Calculated properties

- MgZn4InGaO8 (R3m): r²SCAN (remark: or more) hole mass in the heaviest direction 50 mₑ
- Si8BC8P (P3m1): r2SCAN+rVV10 (remark: or more) hole mass in the heaviest direction 50 mₑ
- ordered Ge0.5Si0.5As (P2/m): r²SCAN hole mass in the heaviest direction 1.49 mₑ, holes' distance to the next band at their edge 0.92 eV, holes' least distance to the next band, among the states near their edge 0.73 eV, distance from the holes' edge to the other spin's 0.00 eV
- ordered Ga0.5Al0.5Ge0.5Si0.5As (P63mc): r2SCAN+rVV10 hole mass in the heaviest direction 0.88 mₑ, holes' distance to the next band at their edge 0.00 eV, holes' least distance to the next band, among the states near their edge 0.00 eV, distance from the holes' edge to the other spin's 0.00 eV
- Cs2Pd3PtSe6 (R-3m): r2SCAN+rVV10 hole mass in the heaviest direction 8.51 mₑ, holes' distance to the next band at their edge 0.21 eV, holes' least distance to the next band, among the states near their edge 0.00 eV, distance from the holes' edge to the other spin's 0.00 eV
- Sb4TeS5 (Pmn21): r2SCAN+D4 hole mass in the heaviest direction 1.07 mₑ, holes' distance to the next band at their edge 0.30 eV, holes' least distance to the next band, among the states near their edge 0.14 eV, distance from the holes' edge to the other spin's 0.00 eV
- AlSiP (P3m1): r2SCAN+rVV10 hole mass in the heaviest direction 3.90 mₑ, holes' distance to the next band at their edge 0.00 eV, holes' least distance to the next band, among the states near their edge 0.00 eV, distance from the holes' edge to the other spin's 0.00 eV
- NaBi4Mg2O4F9 (C2/c): a calculation of effective masses (r2SCAN on HSE06's structure, without spin-orbit coupling) (remark: or more) hole mass in the heaviest direction 50 mₑ
- ZrNH (F-43m): r²SCAN hole mass in the heaviest direction 0.93 mₑ, distance from the holes' edge to the other spin's 0.00 eV
- Ni2Zr3S6 (R3): r2SCAN+rVV10 hole mass in the heaviest direction 1.01 mₑ, holes' distance to the next band at their edge 0.00 eV, holes' least distance to the next band, among the states near their edge 0.00 eV, distance from the holes' edge to the other spin's 0.00 eV
- Si6As8Se3 (P31m): r2SCAN+D4 hole mass in the heaviest direction 1.40 mₑ, holes' distance to the next band at their edge 0.77 eV, holes' least distance to the next band, among the states near their edge 0.67 eV, distance from the holes' edge to the other spin's 0.00 eV
- Se2S (P21/c): r²SCAN hole mass in the heaviest direction 2.88 mₑ, holes' distance to the next band at their edge 0.40 eV, holes' least distance to the next band, among the states near their edge 0.02 eV, distance from the holes' edge to the other spin's 0.00 eV
- ZnIn2NF5 (Pmn21): r2SCAN+rVV10 (remark: or more) hole mass in the heaviest direction 50 mₑ
- ZnSnO2 (Cmc21): r2SCAN+rVV10 hole mass in the heaviest direction 1.64 mₑ, holes' distance to the next band at their edge 1.44 eV, holes' least distance to the next band, among the states near their edge 1.13 eV, distance from the holes' edge to the other spin's 0.00 eV
- Zn5BeSe4Br4 (P222): a calculation of effective masses (r2SCAN on HSE06's structure, without spin-orbit coupling) (remark: or more) hole mass in the heaviest direction 50 mₑ
- ScAsSe2S (P63/m): r2SCAN+rVV10 hole mass in the heaviest direction 0.65 mₑ, holes' distance to the next band at their edge 0.53 eV, holes' least distance to the next band, among the states near their edge 0.29 eV, distance from the holes' edge to the other spin's 0.00 eV
- stibnite-type BiSbSe3: r2SCAN+rVV10 hole mass in the heaviest direction 2.74 mₑ, holes' distance to the next band at their edge 0.02 eV, holes' least distance to the next band, among the states near their edge 0.00 eV, distance from the holes' edge to the other spin's 0.00 eV